First-principles data

cubic In2O3, defect pair of Mg on the In site and an In vacancy, at In sites with 6 O neighbors (average 2.18 Å) and 6 O neighbors (average 2.19 Å), spin moment 4 μB in the +2 charge state and 3 μB in the +1 charge state / HISS (remark: the same atoms are lower as another defect; the host also self-traps holes; such values missed their lab check) / vertical photoionization energy (hole release from charge +2): 2.21 eV